Calculated properties

r2SCAN gives wurtzite GaN [P63mc] an ionisation energy of a hydrogen-like donor of 28.5 meV, an effective donor Bohr radius aD of 25.6 Å and a static permittivity εs in the screened Coulomb potential of a point charge of 9.9.

r2SCAN+rVV10 predicts that ordered CdTe0.75Se0.25 [Pmm2] has an ionisation energy of a hydrogen-like donor of 11.6 meV, an effective donor Bohr radius aD of 59.0 Å and a static permittivity εs in the screened Coulomb potential of a point charge of 10.5.

r2SCAN+rVV10 predicts that GaMgAgSe3 [Cm] has an ionisation energy of a hydrogen-like donor of 27.2 meV, an effective donor Bohr radius aD of 29.7 Å and a static permittivity εs in the screened Coulomb potential of a point charge of 8.9.

r2SCAN predicts that MgAl2S4 [Pnma] has an ionisation energy of a hydrogen-like donor of 123.1 meV, an effective donor Bohr radius aD of 6.0 Å and a static permittivity εs in the screened Coulomb potential of a point charge of 9.8.

r2SCAN gives KMgAs [P4/nmm] an ionisation energy of a hydrogen-like donor of 24.4 meV, an effective donor Bohr radius aD of 28.0 Å and a static permittivity εs in the screened Coulomb potential of a point charge of 10.6.

r2SCAN gives tetragonal zirconium oxysulfide an ionisation energy of a hydrogen-like donor of 14.5 meV, an effective donor Bohr radius aD of 22.6 Å and a static permittivity εs in the screened Coulomb potential of a point charge of 21.8.

r2SCAN predicts that chrysoberyl (beryllium aluminate) has an ionisation energy of a hydrogen-like donor of 103.6 meV, an effective donor Bohr radius aD of 7.9 Å and a static permittivity εs in the screened Coulomb potential of a point charge of 8.8.

r2SCAN gives SrSnGeO5 [P-1] an ionisation energy of a hydrogen-like donor of 56.1 meV, an effective donor Bohr radius aD of 12.0 Å and a static permittivity εs in the screened Coulomb potential of a point charge of 10.9.

r2SCAN gives ZnCd2Se3 [Imm2] an ionisation energy of a hydrogen-like donor of 14.8 meV, an effective donor Bohr radius aD of 48.3 Å and a static permittivity εs in the screened Coulomb potential of a point charge of 10.0.

r2SCAN+rVV10 predicts that Tl2SiSe3 [P-1] has an ionisation energy of a hydrogen-like donor of 25.0 meV, an effective donor Bohr radius aD of 15.4 Å and a static permittivity εs in the screened Coulomb potential of a point charge of 19.1.

r2SCAN predicts that melilite-type strontium magnesium disilicate has an ionisation energy of a hydrogen-like donor of 161.9 meV, an effective donor Bohr radius aD of 6.2 Å and a static permittivity εs in the screened Coulomb potential of a point charge of 7.8.

r2SCAN+rVV10 gives HgMg2Se3 [Cmc21] an ionisation energy of a hydrogen-like donor of 31.6 meV, an effective donor Bohr radius aD of 23.6 Å and a static permittivity εs in the screened Coulomb potential of a point charge of 9.7.

r2SCAN predicts that Zn2Ge2As3P [C2] has an ionisation energy of a hydrogen-like donor of 4.4 meV, an effective donor Bohr radius aD of 114.8 Å and a static permittivity εs in the screened Coulomb potential of a point charge of 14.2.

r2SCAN predicts that BaSiN2 [Cmce] has an ionisation energy of a hydrogen-like donor of 77.5 meV, an effective donor Bohr radius aD of 6.3 Å and a static permittivity εs in the screened Coulomb potential of a point charge of 15.2.

r2SCAN gives MgCd3S4 [Pmn21] an ionisation energy of a hydrogen-like donor of 46.7 meV, an effective donor Bohr radius aD of 18.9 Å and a static permittivity εs in the screened Coulomb potential of a point charge of 8.2.

PBEsol predicts that alpha-PbO2-type germanium dioxide has an ionisation energy of a hydrogen-like donor of 17.4 meV, an effective donor Bohr radius aD of 29.3 Å and a static permittivity εs in the screened Coulomb potential of a point charge of 14.1.

r2SCAN+rVV10 predicts that Cd2MgTe3 [Cc] has an ionisation energy of a hydrogen-like donor of 23.6 meV, an effective donor Bohr radius aD of 33.2 Å and a static permittivity εs in the screened Coulomb potential of a point charge of 9.2.

r2SCAN+rVV10 predicts that In2Zn3Se6 [R3] has an ionisation energy of a hydrogen-like donor of 19.3 meV, an effective donor Bohr radius aD of 36.5 Å and a static permittivity εs in the screened Coulomb potential of a point charge of 10.2.

r2SCAN predicts that CuLaSrS3 [Pnma] has an ionisation energy of a hydrogen-like donor of 103.3 meV, an effective donor Bohr radius aD of 4.56 Å and a static permittivity εs in the screened Coulomb potential of a point charge of 15.6.

r2SCAN gives calcium metagermanate wollastonite [P-1] an ionisation energy of a hydrogen-like donor of 152.9 meV, an effective donor Bohr radius aD of 6.42 Å and a static permittivity εs in the screened Coulomb potential of a point charge of 7.7.

r2SCAN+rVV10 gives gamma-In2Se3 [P61] an ionisation energy of a hydrogen-like donor of 15.3 meV, an effective donor Bohr radius aD of 38.9 Å and a static permittivity εs in the screened Coulomb potential of a point charge of 12.1.

r2SCAN predicts that ordered Mg0.5Hg0.5O [R-3m] has an ionisation energy of a hydrogen-like donor of 116.1 meV, an effective donor Bohr radius aD of 7.5 Å and a static permittivity εs in the screened Coulomb potential of a point charge of 8.1.

r2SCAN gives ordered Cd0.5Zn0.5Se [P-4m2] an ionisation energy of a hydrogen-like donor of 16.0 meV, an effective donor Bohr radius aD of 45.1 Å and a static permittivity εs in the screened Coulomb potential of a point charge of 9.9.

r2SCAN gives BiGaO3 [R3c] an ionisation energy of a hydrogen-like donor of 6.9 meV, an effective donor Bohr radius aD of 26.8 Å and a static permittivity εs in the screened Coulomb potential of a point charge of 39.1.